First-principles data

crystal; symmetry; case; functional; remark; result
amorphous multicomponent oxide with In, Ga and Zn cations in a mole ratio of 10:1:1; -; "In atom (neighbours O at 2.11, 2.15, 2.18, 2.19, 2.20 and 2.30 Å; nearest metal In at 3.16 Å; 5.14 Å from the defect) at an O vacancy holding one H (charge 0; as H on metal; the missing O was bonded to 2 In and 1 Ga; nearest metals In at 2.1 Å, Ga at 2.2 Å, In at 2.4 Å, Zn at 3.8 Å and In at 3.9 Å)"; HSE06 on r2SCAN geometries; "not checked against measurements; a learned potential made the glass; it may ionize in a larger cell; this method's Ga and In couplings were 30 to 70% too small in two measured radicals; the isotropic part lacks core polarization; this form is never the stable one in HSE06"; "isotropic ¹¹⁵In hyperfine coupling 57.6 MHz; principal ¹¹⁵In hyperfine value (smallest in size) 56.2 MHz; principal ¹¹⁵In hyperfine value (middle in size) 56.8 MHz; principal ¹¹⁵In hyperfine value (largest in size) 59.7 MHz"
O vacancy with added NH near the interface of SiO2 on relaxed Si0.25Ge0.75(001); -; 0.0 Å into the a-SiO2 from interface 1; HSE; "one site in one model; the passivant doesn't stay bonded at the defect; its rebonding leaves an atom further out short of a bond"; net spin moment (charge state -2) 0.00 μB
titanium diboride; P6/mmm; AlB2-type phase, under pure shear stress on (0001) along [1-100]; r²SCAN; -; "volume change (at 21% shear strain) 5.1 %; volume change (at 24.5% shear strain) 6.6 %; volume change (at 28% shear strain) 8.3 %; volume change (at 31.5% shear strain) 9.9 %; volume change (at 35% shear strain) 11.7 %"
4H-silicon carbide; -; pair made of a carbon antisite on the silicon site and a silicon monovacancy, hh configuration (hexagonal Si site + hexagonal Si site), total magnetic moment 1 μB for q = +1 and 0 μB for q = 0; r²SCAN; "the same atoms are lower as another defect; may be a broken-symmetry spin state; the spin is unsure"; "mass-weighted displacement ΔQ between the charge states (+1/0) 0.96 amu^½ Å; largest displacement of an atom between the charge states (+1/0) 0.15 Å"
the gas-phase reaction AlMeCl2(py) → AlMeCl2 + pyridine; -; py: pyridine; a collision-limit estimate on ωB97M-V//PBE0-D3(BJ); not checked against measurements; "log10 of an upper bound on the high-pressure rate constant in s⁻¹ (200 °C) 2.9; log10 of an upper bound on the high-pressure rate constant in s⁻¹ (300 °C) 5.7; log10 of an upper bound on the high-pressure rate constant in s⁻¹ (400 °C) 7.7"
phosphorus-doped CdTe (F-43m) with a dopant concentration of 9.0×10²⁰ atoms/cm³ (6.25% of the tellurium replaced); -; without spin-orbit coupling, r2SCAN+rVV10 cell size and shape kept as before doping, periodically spaced neutral dopants; HSE06 on r2SCAN geometries; not checked against measurements; "Fermi level below the valence band edge (undoped host with as many holes in rigid bands) 0.206 eV; density of states at the Fermi level (undoped host with as many holes in rigid bands) 6.9e+21 per eV per cm³"
diethylzinc on clean Ru(10-10); -; coverage 1.09 × 10¹⁴ cm⁻², molecular state; r2SCAN+rVV10; at best metastable, as a reacted form is lower in r2SCAN+rVV10; "deformation energy of the surface 0.22 eV; deformation energy of the adsorbate 1.14 eV; interaction energy of the deformed adsorbate and surface -4.42 eV; nonlocal dispersion term of the adsorption energy -0.74 eV"
non-crystalline In-Ga oxide of metal composition In:Ga = 1:5; -; "O atom (bonded to 1 In and 2 Ga; 2.19 Å from the defect) at interstitial H (charge +1; as a hydroxyl; nearest metals Ga at 2.5 Å, In at 2.6 Å, Ga at 2.6 Å, In at 2.6 Å and Ga at 2.7 Å)"; r²SCAN; "not checked against measurements; a learned potential made the glass; without the cell's charged background, about 0.2 eV higher per unit of positive charge; with the core hole its sign may differ"; "initial-state O 1s binding-energy shift (relative to its element's mean in the defect-free film) 0.34 eV; initial-state O 1s binding-energy shift (relative to the same atom without the defect) 0.19 eV"
O vacancy in amorphous In-Ga-Sn-Zn oxide (In:Ga:Sn:Zn = 2:1:1:2); -; average of 3 O sites with 1 In, 1 Ga and 2 Zn as nearest neighbors; HSE; "a learned potential made the glass; not checked against measurements; the RPA puts such levels lower in energy; some of its traps are shallow in r2SCAN, and may ionise in a larger cell"; "transition level below conduction band (+2/0) -0.64 eV; transition level below conduction band (+2/0, after any downhill hop at each charge) -0.88 eV; transition level below conduction band (+2/0, with both charges kept at one site) -0.43 eV"
amorphous multicomponent oxide with In, Ga and Zn cations in a mole ratio of 5:1:6; -; "nearest metal to an H on metal at an O vacancy holding one H (charge -1; with two electrons trapped on metals)"; LAK ΔSCF on r2SCAN geometries; "not checked against measurements; a learned potential made the glass; without the cell's charged background, about 0.2 eV higher per unit of positive charge; most sites may ionize in a larger cell; some sites include a lasting rearrangement of the glass; most sites are probably less stable than at charge +1"; "core-level In 3d binding-energy shift (relative to its element's mean in the defect-free film, mean over 8 sites where that is In) -0.11 eV; core-level In 3d binding-energy shift (relative to its element's mean in the defect-free film, lowest of 8 sites where that is In) -0.53 eV; core-level In 3d binding-energy shift (relative to its element's mean in the defect-free film, highest of 8 sites where that is In) 0.24 eV"
zinc-blende GaP; F-43m; O on P's site, charge 0, C3v symmetry, local vibrational mode: the only one, 2-fold degenerate; HSE06 at r2SCAN's lattice; may lie within the host's longitudinal optical band; harmonic wavenumber (64-site cell, one k-point) 400 cm-1
aqueous cleavage of the Si-O bond of Si(OH)3-OPO(OH)2 (a cluster model of phosphosilicate glass) by HF with HCl; -; microsolvated by 3 additional H2O, c(preassociated etchant) = 1 mol/L, associative path; PBE0-D3(BJ)/SMD//B3LYP-D4; this method missed its lab check; "Gibbs energy barrier at 25 °C (largest rise from the reactants or any minimum reached first) 46.9 kJ/mol; log10 of the Eyring rate per bond in s⁻¹ (25 °C, 1 mol/L of preassociated etchant) 4.6"
AlN in the flat-layer P6_3/mmc-type hexagonal structure (planarity imposed), with Mg on 8.33% and Zr on 8.33% of cation sites; -; film constrained in plane to the (0001) net of the wurtzite phase, equibiaxial strain -2%, alloy modeled by one Al40Mg4Zr4N48 SQS; r²SCAN; not checked against measurements; energy relative to the wurtzite film 474.7 meV per formula unit
SiH3N(CH3)2* on acac-precovered CoSi(100) (mixed Co–Si termination, 2.6 acac ligands/nm²); -; 1.56 nm² cell, acac: acetylacetonate; rev-vdW-DF2; "this method missed its lab check on clean surfaces; it may split as it lands"; adsorption energy (negative if bound) -0.39 eV
boron nitride; F-43m; substitutional manganese impurity at the boron site, total spin moment of 4 μB in the 0 charge state and 5 μB in the -1 charge state; r²SCAN; such values missed their lab check; "relaxation energy (charge 0, from the geometry of charge -1) 0.50 eV; Huang Rhys factor (charge 0, from the geometry of charge -1) 4.9; effective phonon energy (charge 0, along the 0/-1 configuration coordinate) 89 meV; relaxation energy (charge -1, from the geometry of charge 0) 0.54 eV; Huang Rhys factor (charge -1, from the geometry of charge 0) 5.0; effective phonon energy (charge -1, along the 0/-1 configuration coordinate) 94 meV"
bare AlN(11-20); -; "reaction GeH4(g) → GeH3* + H* (dissociative adsorption; GeH3 goes to the N atom and H to the Al atom) at two bonded surface atoms (bare Al and bare N), cell area 1.07 nm²"; HSE06-D3(BJ)//r2SCAN+rVV10; its k-points omit Γ, so the gap may be too wide; "theoretical gap of the thin slab with its surface states (before the step) 4.75 eV; highest occupied level of the slab (before the step, relative to vacuum) -6.55 eV; lowest unoccupied level of the slab (before the step, relative to vacuum) -1.80 eV; theoretical gap of the thin slab with its surface states (at the transition state) 4.22 eV; theoretical gap of the thin slab with its surface states (with the products adsorbed) 4.00 eV"